DFT results

r²SCAN+rVV10 predicts that hexagonal AuSn(10-11) deposited on trigonal BeF2(10-11) has a shortest distance across the interface of 2.24 Å and an interfacial dipole of -1.08 eV.

r²SCAN+rVV10 with HSE06 band edges predicts that the cubic Fe(111)/InSe(0001) [P6_3/mmc] interface (remark: this method failed a lab check: a barrier's change between two metals on one substrate) has an electron barrier height of 0.118 eV and a hole barrier height of 1.00 eV.